Calculated properties

Q: What does DFT (PBE) give for Bi2Sr3O8 (#166) (on the lattice of Sr3V2O8)?
A: The hole mass (harmonic mean over directions) is 0.554 m_e.

Q: What does DFT-LDA give for SnMnCaO4 (#74) (+1% uniaxial strain along [100])?
A: The largest spin moment on one atom is 4.370 μB, the energy relative to the unstrained cell is 0.513 meV/atom and the uniaxial stress, positive in tension is 1.221 GPa.

Task: estimate the DFT (PBE) result for AlLa3B (#221).
Answer: energy of formation -0.03 eV/atom

Task: estimate the SevenNet-0 (machine-learned potential) result for Ba2F3Cl (#160).
Answer: volume 25.0 Å³/atom

Q: What does PBE+D3 give for wurtzite lithium chloride (+4.5% shear strain between [0001] and [11-20])?
A: The lowest optical phonon at the zone centre (negative if imaginary) is 72.81 cm⁻¹, the mean electronic relative permittivity is 2.500 and the long-wavelength refractive index (mean over directions) is 1.581.
When unstrained LiCl (Fm-3m) is measured, the refractive index is 1.662 (at 589 nm, 298 K). When unstrained LiCl (phase not stated) is measured, the electronic permittivity is 2.68 (squared refractive index extrapolated from visible to infinite wavelength).

Q: What does DFT (PBEsol) give for wolframite-type gallium orthotantalate (#13)?
A: The lowest optical phonon at the zone centre (negative if imaginary) is 115.0 cm⁻¹, the mean electronic relative permittivity is 5.075 and the long-wavelength refractive index (mean over directions) is 2.253.

Task: estimate the vdW-DF-cx result for ordered Li0.8Na0.2F (#139) (+1.12% shear strain between [001] and [100]).
Answer: mean electron mass 0.79 m_e

Q: What does DFT (PBEsol) give for γ-calcium orthosilicate (-4.5% biaxial strain in the (001) plane)?
A: The hole mass (harmonic mean over directions) is 3.046 m_e, the energy relative to the unstrained cell is 30.90 meV/atom and the mean in-plane stress, positive in tension is -8.225 GPa.